Formula & Symmetry & Method & Remark & ΔE$_{mix}$ vs. R3 LiNaPb$_{2}$Cl$_{6}$ and R3 LiNaPb$_{2}$Br$_{6}$ [meV atom⁻¹] \\
\hline
LiNaPb$_{2}$BrCl$_{5}$ & No. 1 & PBEsol+D3(BJ) & doubtful: it includes the strain energy of another functional's geometry & 0.945 \\